Computed values

When the recoil ejection of H from the surface of rearranged form of bare monoclinic HfO2(001), then modified (added HCl: 0.9 per nm²) (outermost H atom with 1 H-O bond to the surface, recoil along the outward surface normal, 1.06 nm² cell, 0 K) is calculated with RPBE on r2SCAN geometries (remark: not checked against measurements), the unrelaxed binding energy of H (cost of removal as a neutral atom, all atoms fixed) is 5.05 eV.

We ran PBEsol on r2SCAN geometries on the recoil ejection of AlCl2 from the surface of reconstructed amorphous Al2O3 with OH, then OH replaced by Cl at 5.4 per nm² (AlCl2 with 2 Al-O bonds to the surface given a translational kick straight out along the normal, its Al starting 1.77 Å under the highest atom, in a 1.11 nm² cell at 0 K) (remark: not checked against measurements; a learned potential made the glass) and found that its neutral AlCl2 removal energy at frozen geometry is 7.67 eV.

When the recoil ejection of H from the surface of HF-modified Ge(100) (4.7 HF nm⁻² added to the bare p(2×2) buckled-dimer surface) (T = 0 K, cell area A = 1.28 nm², outward recoil ⊥ surface, H bound to 1 surface Ge, height −0.16 Å relative to the topmost atom) is calculated with PBEsol on r2SCAN geometries (remark: the same calculation in r2SCAN missed its lab check on differences between elements' cohesive energies), the unrelaxed binding energy of H (cost of removal as a neutral atom, all atoms fixed) is 3.22 eV.

When the recoil ejection of F from the surface of initially bare diamond(100), with symmetric dimers (2×1), then modified (added F: 7.9 per nm²) (outermost F atom with 1 F-C bond to the surface, recoil along the outward surface normal, 1.01 nm² cell, 0 K) is calculated with DFT (r2SCAN) (remark: this method missed its lab check on differences between elements' cohesive energies), the unrelaxed binding energy of F (cost of removal as a neutral atom, all atoms fixed) is 5.01 eV.

When the recoil ejection of SiHCl2 from the surface of H/Si(110) (initially one H atop each surface Si) with 2.4 × 10¹⁴ cm⁻² of added HCl (recoil group: whole SiHCl2, direction: outward normal, surface attachment: 1 Si-Si bond, depth of group's Si below highest atom: 1.19 Å, cell: 1.25 nm², temperature: 0 K) is calculated with PBEsol on r2SCAN geometries (remark: the same calculation in r2SCAN missed its lab check on differences between elements' cohesive energies), the neutral SiHCl2 removal energy at frozen geometry is 3.18 eV.

We ran RPBE on r2SCAN geometries on the recoil ejection of GeHSiCl3 from the surface of H-terminated Si0.5Ge0.5(100)-(2×1) (one H per dimer atom) after addition of 3.3 HCl per nm² (GeHSiCl3 pushed outward along the surface normal as a whole, 1 Ge-Ge and 1 Ge-Si bonds to the substrate, Ge 3.46 Å under the highest atom, 1.22 nm² surface cell, 0 K) (remark: not checked against measurements) and found that its neutral GeHSiCl3 removal energy at frozen geometry is 3.16 eV.

We ran PBEsol on r2SCAN geometries on the recoil ejection of H2O from the surface of reconstructed amorphous SiO2 with OH, plus 1.4 HCl per nm² (H2O kicked as a whole along the outward surface normal, no covalent bonds to the surface, O 2.30 Å below the highest atom, 1.45 nm² cell, 0 K) (remark: not checked against measurements; a learned potential made the glass) and found that its neutral H2O removal energy at frozen geometry is 1.01 eV.

When the recoil ejection of MoO4 from the surface of monolayer of MoS2, then modified (S replaced by 2 O: 11.5 per nm²) (outward-normal kick to the whole MoO4 group incl. shared ligands, 2 Mo-O and 3 O-Mo bonds to the surface, Mo 1.85 Å below the highest atom, 1.40 nm² cell, 0 K) is calculated with r2SCAN+rVV10 on r2SCAN geometries (remark: not checked against measurements), the neutral MoO4 removal energy at frozen geometry is 16.58 eV.

When the recoil ejection of S from the surface of (110) surface of copper, initially bare, with 2.8 sulfur atoms added per square nanometer (T = 0 K, cell area A = 0.72 nm², outward recoil ⊥ surface, outermost S bound to 5 substrate Cu atoms) is calculated with DFT (r2SCAN) (remark: this method missed its lab check on differences between elements' cohesive energies), the unrelaxed binding energy of S (cost of removal as a neutral atom, all atoms fixed) is 5.19 eV.

We ran r2SCAN+rVV10 on r2SCAN geometries on the recoil ejection of AlBr from the surface of (111) surface of aluminum, initially bare, with 1.2 bromine atoms added per square nanometer (T = 0 K, supercell area 0.83 nm², outward normal recoil of the whole AlBr species, with its Al atom 2.37 Å deeper than the topmost atom and 6 Al–Al bonds to the surface) (remark: the same calculation in r2SCAN missed its lab check on differences between elements' cohesive energies) and found that its neutral AlBr removal energy at frozen geometry is 2.74 eV.

We ran r2SCAN+rVV10 on r2SCAN geometries on the recoil ejection of Br from the surface of surface of amorphous InGaZnO4, initially bare, with 3.4 HBr per nm² added (outermost Br atom with 1 Br-In bond to the surface, recoil along the outward surface normal, 1.16 nm² cell, 0 K) (remark: not checked against measurements; a learned potential made the glass) and found that its unrelaxed binding energy of Br (cost of removal as a neutral atom, all atoms fixed) is 3.90 eV.

When the recoil ejection of TiCl from the surface of TiN (100) (bare starting surface, added chlorine coverage 5.6 nm⁻²) (TiCl with 5 Ti-N bonds to the surface given a translational kick straight out along the normal, its Ti starting 2.25 Å under the highest atom, in a 0.71 nm² cell at 0 K) is calculated with RPBE on r2SCAN geometries (remark: not checked against measurements), the neutral TiCl removal energy at frozen geometry is 7.19 eV.